Ac2O2Se in P-3m1 / r2SCAN shifted to the HSE06 gap / ordinary index no at 589 nm (E ⊥ c) 2.22 / refractive index nc at 589 nm 2.26